First-principles data

AlNb4Ti4 (Fmmm, #69) | r2SCAN | DOS at the Fermi level: 1.00 per eV per atom
PdCeAsO (P4/nmm, #129) | r2SCAN | heat of formation: -2.04 eV per atom